Computed values

formula; symmetry; system; functional; remark; result
gas-phase dissociation TaMe4⁻ → TaMe3 + CH3⁻; -; -; ωB97M-V//ωB97X-D3(BJ); "not checked against measurements; a ground state's spin is unsure; spin-contaminated"; 0 K dissociation energy 3.19 eV
gaseous In(OSiMe3)3; -; -; PBE0-D3(BJ); -; "d(In-O), centre to ligand 1.961 angstrom; intrinsic atomic orbital charge on the central In 1.37 e; Bader charge of the central In atom 1.89 e"
(2×2) phase of fcc-site O on Ir(111) at 1/4 ML coverage; -; Mo atom (bonded to 5 C and O, and to O of the surface) of intact adsorbed Mo(CO)6, adsorbate coverage of 0.98 per nm²; PBEsol ΔSCF on r2SCAN+rVV10 geometries; "not checked against measurements; partly dissociated, with a bond stretched by over 18%; at best metastable, as a reacted form is lower; a bond of the surface opens; less sure for a transition metal in a compound"; Mo 3d5/2 core-level shift vs. Mo bonded to 6 C in gaseous molybdenum hexacarbonyl (adsorbate-free surface work function added) -1.00 eV
clean m-HfO₂(-111) surface with an adsorbed Pd_6 cluster; -; -; r2SCAN+rVV10; "this method missed its lab check; reactions weren't searched for, so a lower one may exist"; energy of the surface-bond-breaking configuration relative to the lowest-energy intact configuration -0.19 eV
formation of CClI₂⁻ and H from the weakly bound fragment complex CHClI₂⁻ in the gas phase; -; -; ωB97M-V//ωB97X-D3(BJ); not checked against measurements; 0 K dissociation energy 3.14 eV
fragmentation pathway [MoCl₅]⁺ → MoCl₄ + [Cl]⁺ (gas phase); -; -; ωB97M-V//ωB97X-D3(BJ); not checked against measurements; 0 K dissociation energy 5.20 eV
vitreous Y₂Si₂O₇; -; reaction Y-O + HF → Y-F + H-O of one molecule with one Y-O bond, one typical site: 2.44 Å bond, attacked Y with 7 O neighbors, leaving O with 1 Si and 2 Y neighbors, angles to the bond 102° and 136°; PBE0-D3(BJ) on r2SCAN+rVV10 geometries; a learned potential made the glass; calculated Γ-point band gap of the cell before the molecule is introduced 6.63 eV
4H-SiC; -; defect pair of the H interstitial and N replacing C, at the k site of C, total magnetic moment 0 μ_B for q = +2 and 1 μ_B for q = +1; HSE06 hybrid DFT; "a lower electronic state was found; it has rearranged away from the named sites; one charge is never the lowest (negative U); the pair isn't bound at some charges; such values missed their lab check"; lattice relaxation energy in charge state +2, starting from the relaxed structure of charge state +1 2.66 eV
NbP; I41md; free-standing 0.99 nm diameter [100] nanowire, 16 atoms per repeat, as Nb8P8; r2SCAN meta-GGA; magnetic here, unlike the bulk, perhaps spuriously; "mean relative bond-length change Δd/d_0 on relaxing the ideal bulk-truncated structure -1.7 %; maximum wire width measured from nucleus to nucleus 8.9 angstrom"
gas-phase reaction MoCl5 + SiH3OSiOSiH3 → Mo(SiCl(OSiH3)2)Cl4; -; "second reactant: a molecular model of a twofold Si, which is a silylene; surface modeled: silica"; PW6B95-D3(BJ)//ωB97X-D3(BJ); "not checked against measurements; the new group bends back onto the metal, which a surface may not allow"; 298 K reaction enthalpy -223.4 kJ mol⁻¹
a-GaZnO (Ga:Zn = 2:1); -; "O atom (bonded to 3 Ga; 3.09 Å from the defect) at an O vacancy (charge +2; the missing O was bonded to 3 Ga; nearest metals Ga at 2.0 Å, Ga at 2.2 Å, Ga at 2.4 Å, Zn at 3.1 Å and Ga at 3.1 Å)"; LAK on r2SCAN geometries; "such values missed their lab check; a learned potential made the glass"; ¹⁷O C_Q 5.76 MHz
low-density amorphous InGaZnO₄ (5.53 g/cm³); -; "O atom (bonded to 1 Ga and 2 Zn; to 1 Ga and 3 Zn without the defect; 2.86 Å from the defect) at interstitial H (charge -1; as a hydroxyl; nearest metals Zn at 2.3 Å, Zn at 2.4 Å, Ga at 3.0 Å, In at 3.0 Å and Zn at 3.0 Å)"; r2SCAN meta-GGA; "such values missed their lab check; a learned potential made the glass; metals trap two of the electrons, and in HSE06 such forms are almost never as stable as charge +1; includes a lasting rearrangement of the glass"; "¹⁷O C_Q 4.80 MHz; electric field gradient asymmetry parameter 0.69"
amorphous SiO2 with 4.1 F per nm²; -; "etch step (*O)SiF3 + H2O(g) → *OH + SiF3(OH)(g) (H2O breaking the last Si-O back bond; once the site has reacted with 1 HF), at the Si that starts bonded to F at 1.56, F at 1.57, F at 1.57 and O at 1.61 Å, whose 1.61 Å bond breaks, 1.45 nm² cell"; HSE06-D3(BJ)//r2SCAN+rVV10 with a ωB97M-V cluster correction; "r2SCAN+rVV10 missed its lab check on barriers; one patch of a glass that a learned potential made; one site of one small amorphous model; the surface is metastable, as it has a lower form"; "activation barrier relative to the adsorbed reactants 1.01 eV; TS energy relative to isolated reactants 0.71 eV; activation energy of the reverse reaction starting from the adsorbed products 1.23 eV; ΔE_overall (maximum of later-state minus earlier-state energy, incl. desorption) 1.01 eV"
bare TiN(100); -; "C atom (in C3H9Si; bonded to 3 H and Si; one of 3 alike) of the adsorbed product of the step SiMe3(NMe2) → SiMe3* + NMe2*, coverage 0.86 per nm²"; r2SCAN on r2SCAN+rVV10 geometries; the product may have lower forms; "ground-state Bader charge of C -0.74 e; range (max − min) of C 1s shifts over like atoms in the initial-state approximation 0.22 eV"
polar orthorhombic (Pca21) ZrO2 with Be on 3.12% of the cation sites and compensating vacancies on 1.56% of the O sites; -; (001) film at +2% biaxial strain, one quasi-random Zr31BeO63 cell; HSE06 on r2SCAN+rVV10 geometries; not checked against measurements; calculated VBM–CBM gap (counting any defect levels) 5.15 eV
unimolecular decomposition of PH₂F(g) to PHF(g) and H(g); -; -; ωB97M-V//ωB97X-D3(BJ); not checked against measurements; ΔE_diss(0 K) 3.32 eV